{"compound": "monoclinic Ba₂Cl₃Mg₂P₃Sr₂", "space_group": "Cm", "method": "PW91", "remark": "doubtful: it includes the strain energy of another functional's geometry", "energy of mixing from Ba4Mg2P3Cl3 and Sr4Mg2P3Cl3 in the C2/m structure [meV/atom]": 1.661}